DFT (r2SCAN) gives C_O–Y_Hf in monoclinic hafnium(IV) oxide (space group P21/c) (charge +2, at a 3-fold site of O, C1 symmetry, local vibrational mode: the highest of 2, mainly a stretch of O-C) a fractional contribution of the defect's carbon atom to the kinetic energy of the mode of 0.61, a fraction of the mode's kinetic energy on one O atom 1.37 Å from the defect C atom of 0.34 and a fraction of the mode's kinetic energy on one O atom 1.43 Å from the defect C atom of 0.04. PBEsol on r2SCAN geometries predicts that W migration by the interstitial mechanism in Ti2AlC (space group P63/mmc) (remark: not checked against measurements; a lower, disordered structure isn't counted; a lower path may be missing) has a migration energy in the (001) plane of 0.45 eV, an upper bound on the 3D migration barrier of 6.47 eV, a dissolution energy of W at the rate-limiting saddle point (reference: bulk tungsten) of 3.04 eV and an interstitial migration energy Em along a path that never takes a substitutional site of 0.29 eV. r2SCAN on HSE06 geometries predicts that B_Al–S_N in aluminium nitride (charge 0, spin 1/2, about Cs symmetry, nucleus: Al with 4 N at 1.90 to 1.93 Å, 3.12 Å from the atom with the most spin, mean of 2 alike) (remark: this charge is never the stable one; the isotropic part lacks core polarization) has an isotropic component of the aluminum-27 hyperfine interaction of 27.7 MHz and a b(²⁷Al) = (A∥ − A_iso)/2 of 1.76 MHz. harmonic transition-state theory on r2SCAN+rVV10//rev-vdW-DF2 predicts that reaction of adsorbed Ni(tmeda)Cl2 with adsorbed AlI3 to give adsorbed Ni(tmeda)Cl and adsorbed AlClI3 on Al-terminated Ni2Al3(10-11) (tmeda: tetramethylethylenediamine) (remark: the same calculation in rev-vdW-DF2 missed its lab check on barriers; further bonds break past the saddle) has a log10 of the forward reaction rate per site in s⁻¹ at unit coverages and 200 °C of 8.8, a log10 of the forward reaction rate per site in s⁻¹ at unit coverages and 300 °C of 9.5 and a log10 of the forward reaction rate per site in s⁻¹ at unit coverages and 400 °C of 10.0. harmonic transition-state theory on optB88-vdW//rev-vdW-DF2 gives the reaction Ir(C2H4)2(acac)* → Ir(CH3C(O)CC(CH3)O)(C2H4)2* + H* on Ir(211) precovered with 2.2 Si per nm² (1.82 nm² cell, acac: acetylacetonate) (remark: the same calculation in rev-vdW-DF2 missed its lab check on clean surfaces' barriers; an adsorbed state may be short-lived; may be too fast, as any rise to the separated fragments isn't counted) a base-10 logarithm of the forward reaction rate constant in s⁻¹ at 200 °C of 6.0, a base-10 logarithm of the forward reaction rate constant in s⁻¹ at 300 °C of 7.2 and a base-10 logarithm of the forward reaction rate constant in s⁻¹ at 400 °C of 8.1. optB86b-vdW on r2SCAN geometries predicts that Zr migration by the vacancy mechanism in Nb2N (space group P-31m) (on Nb's site, paired with a vacancy of Nb) (remark: not checked against measurements; activation energies built on it missed their lab check) has a migration energy in the (001) plane of 3.08 eV, an upper bound on the 3D migration barrier of 3.60 eV and a peak energy of the highest impurity–vacancy exchange step, measured from the most strongly bound impurity–vacancy pair of 2.72 eV. RPBE on r2SCAN geometries predicts that Rh migration by the interstitial mechanism in TaC (space group Fm-3m) (remark: not checked against measurements) has a migration barrier in all three dimensions of 1.63 eV and a dissolution energy of Rh at the rate-limiting saddle point (reference: bulk rhodium) of 9.62 eV. HSE06-D3(BJ)//r2SCAN+rVV10 gives the reaction B-O-H* + ZrCl4 → B-O-ZrCl3* + HCl (next cycle's ligand exchange; following O-H* + BCl3 → O-BCl2* + HCl and then O-BCl2* + H2O → O-BCl(OH)* + HCl and then O-BCl(OH)* + H2O → O-B(OH)2* + HCl; the grafted B is bonded to one O of the surface) on (101) face of α-cristobalite (SiO2) bearing 4.9 single silanols (≡Si–OH) per square nanometre (1.63 nm² cell) a lowest unoccupied orbital energy of the slab on the vacuum scale after the step, once any gaseous product has left of -2.94 eV. optB86b-vdW on r2SCAN geometries gives Sb_Sc in scandium trialuminide (space group Pm-3m) (remark: not checked against measurements) a defect formation energy of dissolved Sb, chemical potentials fixed by bulk Sb and bulk Sc of 4.14 eV. HSE06 on r2SCAN geometries predicts that an H atom (neighbours Zn at 1.73 Å (which has 4 O), Zn at 1.94 Å (4 O), In at 2.27 Å (5 O); nearest O at 2.54 and 2.55 Å) at interstitial H (charge -1; as H on metal; nearest metals Zn at 1.7 Å, Zn at 1.9 Å, In at 2.3 Å, Ga at 2.4 Å and Zn at 3.1 Å) in amorphous In-Ga-Zn-O (In:Ga:Zn = 5:1:3) (remark: such values missed their lab check, which had only other elements; a learned potential made the glass; usually not the lowest form at this charge; the sign means little, as η is near 1) has a C_Q(²H) of 0.028 MHz and an asymmetry parameter η of the electric field gradient tensor of 0.97. HSE06 ΔSCF on r2SCAN geometries predicts that Cu_Zn in zinc monoselenide (charge -1, atom: Se with 1 Cu at 2.41 Å and 3 Zn at 2.42 Å, 2.4 Å from the defect) (remark: such values missed their lab check, which had only other elements) has a Se 3d core-level shift (CLS) referenced to the ideal bulk crystal of -0.65 eV. optB88-vdW on rev-vdW-DF2 geometries gives an ordered monolayer of the carboxylic acid C9H18O2 (R-COOH → RCOO* + ½ H2, R = octyl) on bare Ru(10-10) (3.49 molecules per nm², 2 per cell) (remark: not checked against measurements) a SAM formation energy per molecule vs the unfunctionalized surface and gas-phase precursor (negative if exothermic) of -2.71 eV.